First-principles data

Q: What does r²SCAN+rVV10 give for cubic NbO in Pm-3m?
A: The bulk modulus is 265 GPa.

Task: estimate the RPBE result for tetragonal Li6SnWS8 in P-42m (in the Li6GeWS8 lattice) (remark: doubtful: the gap is so narrow that the bands may be crossed or inverted).
Answer: calculated smallest direct gap 0.211 eV

Task: estimate the PBEsol result for NaCl-type MoN (remark: without LO-TO splitting).
Answer: highest zone-center phonon 194 cm⁻¹

Q: What does r²SCAN give for orthorhombic WMoIrPt in Pmm2?
A: The longest distance from Mo to its first shell of neighbours is 2.805 Å.